First-principles data

formula; symmetry; case; functional; remark; result
Ge3C; R-3m; +2.4% biaxial strain in the (0001) plane; GFN1-xTB (tight binding); -; "density of states within about 0.2 eV of the Fermi energy 0.097 states/eV per atom; strain energy 11.65 meV/atom; avg. in-plane stress (+ = tension) 3.897 GPa"
VCuZn6; No. 123; -; HSE06; -; mean atomic volume 13.9 Å^3/atom
Cs4TlI4Cl; No. 79; -; PBEsol; doubtful; hole eff. mass (directional harmonic avg.) 4.716 m_0
CaPtPb2O6; No. 65; -; MACE-MPA-0 (machine-learned potential); -; softest optical mode frequency at q = 0 (negative if unstable) 64.68 cm^-1
Ba2Ag2SeTeH2; No. 99; -; HSE06; -; computed energy band gap 2.36 eV
LuSeF; No. 129; -; PBEsol; doubtful; static dielectric constant κ 18.0
HfGe3O8; No. 12; -; HSE06+BSE; -; refractive index at 589 nm including excitonic effects 2.041
Zr2HfN; Immm; -; r2SCAN; -; ΔH_f -1.02 eV/atom